## loss of one Cl atom from adsorbed AlHCl2 to the Rh(111) surface, leaving AlHCl* and Cl*
harmonic transition-state theory on optB88-vdW//rev-vdW-DF2 results
remark: the same calculation in rev-vdW-DF2 missed its lab check on barriers
log10 of the forward rate constant in s⁻¹ (200 °C): 10.2
log10 of the forward rate constant in s⁻¹ (300 °C): 10.6
log10 of the forward rate constant in s⁻¹ (400 °C): 10.9
log10 of the reaction probability per collision from the gas (300 °C): 0.0

## half-Heusler MgCuBi [F-43m], r2SCAN structure
GGA-PBEsol results
product ρλ of resistivity and mean free path (constant mean free path): 27.2 ×10⁻¹⁶ Ω m²

## Si0.5Ge0.5(100)-(2×1), with one H on each dimer atom, etch step (*Ge)(*GeH)(*Si)SiH + H(g) → (*Ge)(*GeH)SiH2 + *Si• (H• breaking the Si-Si back bond), at a site with one Si that starts bonded to H at 1.49, Si at 2.36, Ge at 2.40 and Ge at 2.45 Å, whose 2.36 Å bond breaks, 1.22 nm² cell
RPBE//r2SCAN+rVV10 results
remark: not checked against measurements; one random arrangement of the alloy
reaction energy (from the separated reactants to the product): -0.91 eV

## a-In–Ga–Zn–O with cation ratio In:Ga:Zn = 1:1:2, O atom (bonded to 2 In and 2 Zn; 3.56 Å from the defect) at interstitial H (charge -1; as H on metal; nearest metals Zn at 1.7 Å, In at 1.9 Å, Ga at 2.9 Å, Zn at 3.4 Å and Zn at 3.5 Å)
LAK on r2SCAN geometries results
remark: such values missed their lab check; a learned potential made the glass; usually not the lowest form at this charge
quadrupole coupling C_Q of ¹⁷O: 1.53 MHz